Q: What does r²SCAN give for Y3Al4 in Cmcm, #63?
A: The volume is 23.5 Å³ per atom.

Q: What does r²SCAN give for a PbTiO3(122) slab in Amm2, #38?
A: The surface energy is 0.93 J/m².

Q: What does r²SCAN+rVV10 give for YSc2AsTe3 in P21/m?
A: The bulk modulus is 50 GPa.

Q: What does r²SCAN give for the (10-10) surface of Nb2Mn3Al in P63/mmc?
A: The surface energy is 2.31 J/m².